Calculated properties

SnAg3P7(010) surface (space group P21/m), 16.5 Å film
functional: DFT-LDA
VBM depth below vacuum: 5.30 eV

ordered InTe0.25S0.75, two-dimensional structure
functional: DFT (PBE)
remark: doubtful
VBM depth below vacuum: 5.58 eV